Simulation summary

Within LDA on r2SCAN+rVV10 geometries, an m-HfO₂ (001) slab in vacuum (P21/c, 5 cation layers) (bare) (remark: not checked against measurements) is found to have a γ_surf (mean of both faces) of 2.0 J m⁻², a relative energy with the bulk monoclinic (P21/c) phase set to zero of 652.3 meV per cation and a magnitude of the vacuum-level step across the film of 0.01 eV.
Within one-shot HSE06 on r2SCAN+rVV10 orbitals and geometries, a free-standing (011) film of 8 cation layers cut from monoclinic (P21/c) ZrO2 (with 1 × (O replaced by NH) on each face per 38 Å² cell) (remark: not checked against measurements) is found to have a γ_surf (mean of both faces, relative to the crystal and free NH3 and H2O at 0 K) of 1.9 J m⁻², an E_form referenced to monoclinic P21/c bulk and free molecular NH₃ and H₂O at 0 K of 566.6 meV per cation and an E_sub per O replaced by NH (referenced to the clean slab, NH₃ consumed, H₂O formed, negative if favored) of 1.014 eV.